Crystal, System, Functional, Remark, "Gain in integrated IR intensity per cell, taken as that of one line of matching height [km/mol]"
α-cristobalite SiO2(101) with 4.9 single silanols per nm², "gain peak (mostly the O-H stretch of OH bonded to Hf and Si) in the infrared difference spectrum (after less before, reacting groups only, field normal to the surface, 20 cm-1 line width) of the step O-H* + Hf(NEt2)4 → O-Hf(NEt2)3* + HNEt2, 1.6 nm² cell", r2SCAN+rVV10, not checked against measurements; the product may have lower forms, 15